First-principles data

## Sm2Ti2O5S2 (I4/mmm), N on S's site, in the growth that favours it most
r²SCAN with HSE06 band edges results
remark: further charges may be stable
formation energy with Fermi level in mid gap: 2.65 eV

## Sr14Nb6O29 (P1), Sr vacancy, site 1a at 0.62 0.88 0.24, in the growth that favours it most
r²SCAN with HSE06 band edges results
remark: The perfect crystal gains by a distortion that a defect or a carrier set off in another calculation, so it is probably unstable at 0 K, and these numbers are for the undistorted form
formation energy with Fermi level at valence band top (charge +2): 0.36 eV
formation energy with Fermi level at valence band top (charge +1): 0.61 eV
formation energy with Fermi level at valence band top (charge 0): 1.14 eV
formation energy with Fermi level at valence band top (charge -1): 2.21 eV
formation energy with Fermi level at valence band top (charge -2): 3.59 eV

## C₁₀H₁₂CdN₄O₄ (P1̄), (010) surface plane, H-terminated, with C, 2 H and C beneath, from the bulk band edges
hybrid DFT (HSE06) results
ionization potential: 6.17 eV

## La₃Ni₁₃B₂ (P6/mmm), dilute-limit Cu incorporation
DFT (r2SCAN) results
remark: it replaces Ni
heat of solution at saturation: -0.09 eV
change of volume: 1.4 Å³ per solute atom

## SrGe₂B₂O₈ (Pnma), (001) surface plane, Ge₂O₂-terminated, with O beneath
DFT (r2SCAN) results
calculated gap at face: 4.04 eV

## hafnium oxide (HfO₂) (Pca2₁), W_Hf center
hybrid DFT (HSE06) results
remark: some electrons of W_Hf(-4) may be the host's own
transition level above valence band (-3/-4): 5.43 eV
transition level below conduction band (-3/-4): 0.66 eV

## ordered Sr₀.₂₅Ca₀.₇₅O (Pm3̄m), Cl_O center, Wyckoff position 1b at (0.5, 0.5, 0.5)
hybrid DFT (HSE06) results
transition level above valence band (+1/0): 5.00 eV
transition level below conduction band (+1/0): 0.03 eV

## indium arsenide (InAs), Cr_In center
r²SCAN+rVV10 with HSE06 band edges results
transition level above valence band (+1/0): 0.15 eV
transition level below conduction band (+1/0): 0.27 eV
expt.: InAs (F-43m): defect level below the conduction band 160 meV (for Cr, donor)

## Ti₂NiP₅ (Pnma), (100) surface plane, P-terminated, with P and TiNi beneath
DFT (r2SCAN) results
surface energy: 1.36 J/m2

## alpha-GeTe (R3m), interstitial C
r²SCAN+rVV10 with HSE06 band edges results
transition level above valence band (0/-1): 0.00 eV
transition level below conduction band (0/-1): 0.72 eV
transition level above valence band (-1/-2): 0.00 eV
transition level below conduction band (-1/-2): 0.72 eV

## Cu₂CdGeTeS₃ (Cm), In_Cd center
DD-RSH-CAM results
transition level above valence band (+1/0): 1.50 eV
transition level below conduction band (+1/0): 0.01 eV

## Al4GeO8 (C2/m), interstitial Ge
r²SCAN with HSE06 band edges results
remark: further charges may be stable
zero phonon line (hole capture at charge 0): 3.61 eV
relaxation energy (hole capture at charge 0): 1.46 eV
mean phonon energy (hole capture at charge 0): 60 meV
lower bound on the Huang Rhys factor (hole capture at charge 0): 24.2
classical barrier to nonradiative capture (hole capture at charge 0): 0.80 eV
emission peak if radiative (hole capture at charge 0): 2.16 eV

## kyanite (Al₂SiO₅) (P1̄), V_O center, 2i site at (0.44, 0.72, 0.94)
hybrid DFT (HSE06) results
remark: further charges may be stable
emission width at 300 K (electron capture at charge +1): 0.91 eV

## beta-NiGa, neutral V_Ni center, Ni-rich chemical potentials
DFT (r2SCAN) results
formation energy: 0.22 eV

## potassium tetraamidozincate (K₂Zn(NH₂)₄) (P1̄), (001) surface plane, H-terminated, with H beneath
DFT (r2SCAN) results
surface energy: 0.13 J/m2

## Ir0.254Rh0.746 (Fm-3m), random alloy
DFT (r2SCAN) results
mean nearest neighbour distances (Ir–Ir): 2.69 Å
mean nearest neighbour distances (Ir–Rh): 2.69 Å
mean nearest neighbour distances (Rh–Rh): 2.70 Å

## ordered CuGa₀.₅Al₀.₅SeS (C2), F_Se center
r²SCAN with HSE06 band edges results
remark: further charges may be stable
transition level above valence band (+1/-1): 1.09 eV
transition level below conduction band (+1/-1): 1.08 eV

## YWB₄ (Pbam), neutral V_W center, W-rich chemical potentials
DFT (r2SCAN) results
formation energy: 3.42 eV

## Rb4Mg3H10 (Cmce), Li on Mg's site, site 4a at 0 0 0, in equilibrium with the phases into which the crystal would decompose
r²SCAN with HSE06 band edges results
formation energy with Fermi level at valence band top (charge +1): -0.69 eV
formation energy with Fermi level at valence band top (charge -1): 3.49 eV

## SrCa₂Ag₂Al₇ (R3̄m), (101̄1) surface plane, Ag-terminated, with 2 Al beneath
DFT (r2SCAN) results
work function: 4.28 eV

## Fe₆Si (R3̄m), (101̄1) surface plane, Fe-terminated, with Fe and Si beneath
DFT (r2SCAN) results
work function: 3.86 eV

## BaCuSi₂P₃ (P2₁/m), V_Si center
r²SCAN with HSE06 band edges results
remark: further charges may be stable
transition level above valence band (+2/0): 0.30 eV
transition level below conduction band (+2/0): 0.84 eV

## C22H18CoN2O10 (P-1)
r²SCAN+rVV10 results
site moments (Co): 2.61 μB

## In₂CrTiF₈ (P1̄), (010) surface plane, terminated by a half layer of In, with 2 F beneath, from the bulk band edges
hybrid DFT (HSE06) results
ionization potential: 4.87 eV

## CsNbB2O6 (Pmn21), F on O's site, site 2a at 0 0.94 0.39, in the growth that favours it most
r²SCAN with HSE06 band edges results
remark: further charges may be stable; Its formation energy is below zero at every Fermi level, so either the crystal takes up this defect in bulk, or a competing phase that would limit it isn't listed
formation energy with Fermi level in mid gap: -1.42 eV

## platinum triiodide (PtI₃) (C2/c), F_I center, 8f position, fractional coordinates 0.13, 0.43, 0.14, with the compound's decomposition products as reservoirs
r²SCAN+rVV10 with HSE06 band edges results
formation energy with Fermi level at valence band top (charge 0): 0.31 eV
formation energy with Fermi level at valence band top (charge -1): 1.91 eV
formation energy with Fermi level at valence band top (charge -2): 2.88 eV

## c-indium oxide, Sn_In-C_O
hybrid DFT (HSE06) results
transition level above valence band (+2/0): 2.33 eV
transition level below conduction band (+2/0): 0.28 eV

## Ga5As3Se3 (Pmm2), Cr on Ga's site, site 2g at 0 0.34 0.01
hybrid DFT (HSE06) results
transition level above valence band (0/-1): 0.75 eV
transition level below conduction band (0/-1): 0.72 eV

## anti-Ruddlesden–Popper Ca₄Bi₂O, V_Bi center
r²SCAN+rVV10 with HSE06 band edges results
unpaired electrons (charge +2): 1
unpaired electrons (charge +1): 0.00
unpaired electrons (charge 0): 1

## Cu₃SiO₄ (I4̄2m), (112) surface plane, O-terminated, with Cu₃Si beneath
DFT (r2SCAN) results
work function: 7.67 eV

## alpha-quartz silica (P3₂21), V_Si-F_O
PBE0 results
remark: v_Si(-3) may not be converged
binding energy (positive if they attract) (F_O(+1) + v_Si(-3) → F_O–v_Si(-2)): 5.94 eV

## Ni₃Pd₂ (R3̄m), (101̄1) surface plane, Ni-terminated, with Pd, Ni and Pd beneath
DFT (r2SCAN) results
tensile surface stress averaged over directions: 1.4 N/m